First-principles data

[DFT-r2SCAN] beta-trisilicon tetranitride, B_Si–O_N complex, charge 0, Cs symmetry, atom: the defect's B, with 3 N as neighbours: highest local vibrational mode (LVM) frequency with only this atom allowed to move = 958 cm⁻¹, Einstein-oscillator wavenumber ν̃_E for one atom vibrating along its second-stiffest axis in an otherwise rigid lattice = 906 cm⁻¹, lowest principal Einstein frequency of the atom with the rest of the lattice held fixed = 570 cm⁻¹